formula & case & theory & remark & minimum intra-cluster Rh-Rh bond length [Å] & nearest-neighbour distance to surface F [Å] & net Bader charge of the cluster [e] & cluster net spin magnetic moment from Hirshfeld analysis [Bohr magnetons] & cluster/support interaction energy with the isolated cluster kept at its adsorbed geometry (positive for attraction) [eV] \\
\hline
Rh_3 adsorbed on F-for-N substituted TiN(111) (the next N layer fully replaced by F) & putative global minimum, including any reaction with the surface & r2SCAN+rVV10 & it reacts with the surface, and a lower structure may well be missing; an idealized termination & 2.67 & 2.21 & -1.37 & 0.0 & 6.09 \\